Within rev-vdW-DF2, SiCl4 adsorbed on Si-terminated TaSi2(10-12) precovered with 6.5 CH3O per nm² (1.53 nm² cell) is found to have a largest Cl-Si bond length inside the adsorbate of 2.04 angstrom. SiCl4 adsorbed on Si-terminated IrSi(011) (axes b < a < c) precovered with 10.2 P per nm² (1.57 nm² cell) was studied in rev-vdW-DF2, where its largest Cl-Si bond length inside the adsorbate equals 2.04 angstrom.